DFT results

When a free-standing 2D crystal of SnSeO4 is calculated with SCAN, the theoretical electronic band gap is 3.76 eV.
When tetragonal calcium carbide is calculated with SevenNet-l3i5 (machine-learned potential), the formation energy from the elements is -0.07 eV atom⁻¹. Measurements on it find a formation enthalpy of -14.2 kcal/mol (298 K).
We ran optB88-vdW on W2Nb2S7Se (space group #6) (remark: doubtful) and found that its mean density of states in a window of roughly ±0.4 eV centred on EF is 0.460 states/eV per atom.
We ran GGA-PBEsol on AlGaIn2P4 (space group #6) (remark: doubtful) and found that its static relative permittivity is 13.0.
When the (10-10) surface of C14 ScMn2 (space group P63/mmc) (8.4 Å film) is calculated with r2SCAN meta-GGA (remark: doubtful), the mean density of states in a window of roughly ±0.2 eV centred on EF is 0.795 states/eV per atom.
We ran GGA-PBE on Hf5CP4 (space group #87) and found that its mean density of states in a window of roughly ±0.4 eV centred on EF is 0.361 states/eV per atom.
We ran GGA-PBEsol on Sb_Se in a sheet of ordered InSe0.5S0.5 (1 in every 8 substituted) and found that its lattice parameter a is 3.963 Å, its b lattice parameter is 6.859 Å, its geometric thickness (center to center of the outermost atoms) is 5.553 Å, its average distance from the dopant site to its 3 nearest neighbors is 2.750 Å and its relative change in area per atom is 2.232 %.
When a slab cut parallel to the (111) plane of indium (approx. thickness 10 Å, Pb instead of the outermost In) is calculated with PBEsol+D3 (remark: doubtful), the mean density of states in a window of roughly ±0.2 eV centred on EF is 0.448 states/eV per atom.
We ran HSE06@PBE on a sheet of Sb3Ga3Se6TeS2 (remark: doubtful) and found that its ionization energy is 5.13 eV.
When ordered In0.25Ga0.75N (space group #215) is calculated with GGA-PBE, the polycrystalline transverse sound velocity is 3.711 km s⁻¹ and the elastic Debye temperature θD is 525.9 K.
We ran DFT-LDA on neutral Vac_Zn in zinc metavanadate (space group #5) (cell size N_atoms = 36) and found that its total magnetic moment per cell is 0.000 Bohr magnetons and its largest on-site spin moment is 0.000 Bohr magnetons.
We ran GGA-PBE on a (10-10)-oriented gallium nitride surface (5.6 Å thin film) and found that its ionization energy is 5.71 eV. Experimentally, GaN (P63mc) has an ionisation energy of 7.5 eV (p-type; sum of electron affinity and band gap).